First-principles data

[harmonic transition-state theory on r2SCAN+rVV10//rev-vdW-DF2] reaction Ru(cymene)(tmm)* + O* → Ru(CH2C(CH)CH2)(cymene)* + OH* on Ru(0001), cymene: p-cymene, tmm: trimethylenemethane (remark: the same calculation in rev-vdW-DF2 missed its lab check on barriers): log10 of the site-normalized forward rate constant in s⁻¹ at unit coverages, 200 °C = -1.1, log10 of the site-normalized forward rate constant in s⁻¹ at unit coverages, 300 °C = 1.4, log10 of the site-normalized forward rate constant in s⁻¹ at unit coverages, 400 °C = 3.2, lg(k_rev/s⁻¹) at 300 °C, site-normalised, unit coverages = -18.0
[r2SCAN with HSE06 band edges] c-BN, Ta interstitial (Ta_i) (remark: a lower state may be missing; not converged with the cell's size; an unsure finite-size correction; a charge may not be stable; such peaks were too low in GaN): PL peak position for radiative electron capture by the +2 charge state = 2.25 eV
[r2SCAN+rVV10] short-circuited capacitor of tetragonal P4mm BaTiO3(001) with TiC(001) electrodes, 17 cation planes thick, ending in BaO, rock-salt TiC strained to fit the film, abrupt single-domain model (remark: not checked against measurements; the electrode is strained by up to 8.2%): perpendicular strain ε⊥ at the centre of the film, measured from bulk with the same in-plane lattice = 0.1 %
[DD-PBE0 on r2SCAN+rVV10 geometries] (Al, Ta) co-doped rutile TiO2 with 2 Al and 2 Ta on Ti sites in 8 formula units, lowest arrangement found, stress-free, space group Imma (remark: not checked against measurements): calculated VBM–CBM gap = 3.61 eV
[PBEsol on HSE06 geometries] β-Si3N4, Au-on-Si substitution (AuSi), charge 0, spin 1/2, about C1 symmetry, nucleus: N with 2 Si at 1.69 Å and 1 Au at 2.14 Å, with the most spin (remark: the ground state is unsure): a_iso(¹⁴N) = 30.0 MHz, ¹⁴N anisotropic hyperfine constant b (A∥ = a + 2b) = 13.5 MHz, ¹⁴N nuclear quadrupole coupling constant = 2.94 MHz, integrated spin magnetization in the atom's Voronoi volume = 0.272 electrons
[RPBE + transition-state theory with r2SCAN vibrations] LuSi (Cmcm), Si-rich by 0.2 at.% (remark: the same calculation in r2SCAN missed its lab check on diffusion in compounds; a lower path may exist): Ea of the net-transport (non-tracer) diffusivity of Si along a at 300 °C = 1.97 eV, base-10 logarithm of the net-transport diffusion coefficient of silicon along [100], as distinct from its tracer value, in cm²/s at 100 °C = -32.9, base-10 logarithm of the net-transport diffusion coefficient of silicon along [100], as distinct from its tracer value, in cm²/s at 300 °C = -23.6, base-10 logarithm of the net-transport diffusion coefficient of silicon along [100], as distinct from its tracer value, in cm²/s at 400 °C = -21.0
[r2SCAN meta-GGA] the Σ75 (7-51)[11-2] symmetric tilt grain boundary in fcc Au (remark: may include another fault beside the boundary; a lower structure may exist; may depend on the cell's size; the boundary is a wide layer): nearest-neighbour Au–Au spacing (minimum) = 2.76 Å
[r2SCAN + transition-state theory with r2SCAN vibrations] Cu2Al3 (P-3m1), Cu-rich by 0.2 at.% (remark: this method missed its lab check on diffusion in compounds; a lower path may exist): in-plane (basal) diffusion activation energy Q of Cu at 300 °C (net atomic transport, not tracer) = 1.54 eV, log10 of the mass-transport (not tracer) diffusion coefficient of Cu in cm²/s at 100 °C in the basal plane = -21.8, log10 of the mass-transport (not tracer) diffusion coefficient of Cu in cm²/s at 300 °C in the basal plane = -14.6, log10 of the mass-transport (not tracer) diffusion coefficient of Cu in cm²/s at 400 °C in the basal plane = -12.6, in-plane (basal) D0 for net mass transport of Cu, non-tracer = 0.09 cm²/s, activation volume for Cu diffusion perpendicular to the c axis, net transport rather than tracer = 0.97 atomic volumes
[r2SCAN-D4/SMD//B3LYP-D4 with 12 explicit outer waters] solution-phase exchange [CrO2F2(OH)]⁻ + HF ⇄ [CrO2F3]⁻ + H2O (solvent: water) (remark: not checked against measurements, and ωB97M-V/SMD's mean absolute error on binding constants is 1.8 log units): logarithm of the equilibrium constant (log_10 K) at 25 °C = -1.3
[r2SCAN+rVV10//rev-vdW-DF2] SiH3SiH2SiH2 on Si-terminated Mo3Si(110) (remark: the same calculation in rev-vdW-DF2 missed its lab check; an adsorbate has partly split): formation energy with SiH4(g) and H2(g) as reference states = -2.07 eV
[RPBE on r2SCAN geometries] GaAs (F-43m), lattice As atom given an initial recoil energy, 14.3 eV PKA bonded to 4 Ga, 144-atom supercell, 0 K, recoil along [0.75 0.4 1], 54° from the direction to a bonded neighbor, impact parameter 1.3 Å relative to the As atom 3.8 Å ahead, single trajectory (remark: not checked against measurements): stored defect energy after relaxation = 2.40 eV
[DFT (PBEsol)] Cl→Al substitution (Cl in place of Al) at the Σ3 (112)[1-10] symmetric tilt GB in CsCl-structure RhAl, solute coverage of one atom per 0.87 nm² (remark: not checked against measurements): solute segregation energy to the energetically preferred site from a substitutional site in bulk RhAl (negative if bound) = -0.79 eV